crystal & symmetry & system & theory & result \\
\hline
Zr$_{2}$TiNb$_{6}$ & Fmmm, #69 & pressure: 9 GPa & vdW-DF3-opt2 & density of states within about 0.2 eV of the Fermi level 1.578 states/eV per atom \\
SrCaPI & R3m, #160 & - & PET-OMAD-S (machine-learned potential) & volume 30.8 Å³ per atom \\